First-principles data

Within GFN1-xTB (tight binding), monoclinic Ga5AlAs6 [Cm, no. 8] ((001) plane strained biaxially by +1.5%, remaining dimensions unchanged) is found to have an energy relative to the unstrained cell of 4.137 meV/atom and a mean in-plane stress, positive in tension of 1.867 GPa.
Within non-SCC DFTB (tight binding), hexagonal SiO2 [P6_222, no. 180] (+3% isotropic strain within the (11-20) plane) is found to have an energy relative to the unstrained cell of 15.88 meV/atom and a mean in-plane stress, positive in tension of 6.525 GPa.
rhombohedral Al2PAs [R3m, no. 160] (+2.25% isotropic strain within the (11-20) plane) was studied in DFT-PBE, where its energy relative to the unstrained cell equals 10.84 meV/atom and its mean in-plane stress, positive in tension equals 3.394 GPa.
An ultrathin sheet of HfPtS2Te2 (uniaxial ε = -0.75% along the shortest lattice translation) was studied in PET-OMat-S (machine-learned potential), where its energy relative to the unstrained cell equals 0.469 meV/atom and its uniaxial stress, positive in tension equals -0.499 N/m.
Within PET-OMat-S (machine-learned potential), Zn8S5Se3 [P3m1] (-2% uniaxial strain along [1-100]) is found to have an energy relative to the unstrained cell of 2.205 meV/atom and a uniaxial stress, positive in tension of -1.651 GPa.
Within PET-OMat-S (machine-learned potential), CoAg2Cu5 [P3m1] (-2.25% uniaxial strain along [1-100]) is found to have an energy relative to the unstrained cell of 2.439 meV/atom and a uniaxial stress, positive in tension of -2.550 GPa.
Within EAM (force field), tetragonal CuPt [P4/mmm, no. 123] (+2.25% shear, axes [100] and [001]) is found to have an energy relative to the unstrained cell of 1.797 meV/atom and a shear stress of 1.918 GPa.
orthorhombic La3ReO8 [Cmcm, no. 63] (+1% strain along the [100] axis, no transverse cell relaxation) was studied in MACE-MPA-0+D3(BJ) (machine-learned potential), where its energy relative to the unstrained cell equals 0.938 meV/atom and its uniaxial stress, positive in tension equals 2.093 GPa.
trigonal ScInAlN3 [P3m1, no. 156] (-1% isotropic strain within the (0001) plane) was studied in PET-OMat-S (machine-learned potential), where its energy relative to the unstrained cell equals 3.321 meV/atom and its mean in-plane stress, positive in tension equals -4.829 GPa.
Within PET-OMat-S (machine-learned potential), tetragonal TaAs [I4_1md, no. 109] (-3% isotropic strain within the (110) plane) is found to have an energy relative to the unstrained cell of 44.29 meV/atom and a mean in-plane stress, positive in tension of -14.25 GPa.
monoclinic SnGeSiN4 [P2_1/m, no. 11] (-2% isotropic strain within the (001) plane) was studied in MACE-MPA-0+D3(BJ) (machine-learned potential), where its energy relative to the unstrained cell equals 8.023 meV/atom and its mean in-plane stress, positive in tension equals -5.009 GPa.
Ta3VO10 [Pm] (-0.75% biaxial strain in the (100) plane) was studied in DFT-r2SCAN, where its energy relative to the unstrained cell equals 2.102 meV/atom and its mean in-plane stress, positive in tension equals -3.376 GPa.
Within DFT-r2SCAN, rutile TiO2 [P4_2/mnm, no. 136] (+1% isotropic strain within the (001) plane) is found to have an energy relative to the unstrained cell of 2.424 meV/atom and a mean in-plane stress, positive in tension of 3.682 GPa.
orthorhombic TaCl2I2 [Immm, no. 71] (+2.25% shear, axes [010] and [100]) was studied in rev-vdW-DF2, where its energy relative to the unstrained cell equals 0.549 meV/atom and its shear stress equals 0.189 GPa.
YScInN3 [Imm2] (+3.6% shear strain between [001] and [100]) was studied in DFT-PBEsol, where its energy relative to the unstrained cell equals 3.703 meV/atom and its shear stress equals 2.564 GPa.
monoclinic Y2Sc2AlN5 [Cm, no. 8] (uniaxial strain ∥ [100]: -1.2%) was studied in PET-MAD-S 1.6+D3(BJ) (machine-learned potential), where its energy relative to the unstrained cell equals 1.801 meV/atom and its uniaxial stress, positive in tension equals -3.997 GPa.